DFT results

Formula & Symmetry & Functional & ΔVZP/V_static [% of volume] & Volume V at T = 300 K [Å³ per atom] & Density at 300 K [g/cm^3] & Bulk modulus without zero-point or thermal effects [GPa] & Bulk modulus B at 0 K [GPa] & Bulk modulus B at 300 K [GPa] \\
\hline
Ti2CN & No. 123 & r2SCAN & 0.77 & 9.88 & 5.11 & 281 & 274 & 271 \\